First-principles data

DFT (LDA) predicts that WHfTeS3 [Cm] (remark: doubtful: it includes the strain energy of another functional's geometry) has a mixing enthalpy with respect to Cm WHfTe4 and Cm WHfS4 of 15.08 meV per atom.